DFT results

(11-20) MoGeO2 surface [R-3m], 5.6-Å-thick slab; PET-MAD-S 1.6 (machine-learned potential); surface energy: 1.02 J/m2
(110) Y5PdAl4 surface [P4/mmm], 5.0-Å-thick slab; PET-MAD-S 1.6 (machine-learned potential); surface energy: 1.15 J/m2